Simulation summary

CsCdBiBr6 in P-31c, No. 163 by r2SCAN => formation energy -1.32 eV per atom
HfMnRhFe in P-42m by SevenNet-l3i5 (machine-learned potential) => formation energy -0.34 eV per atom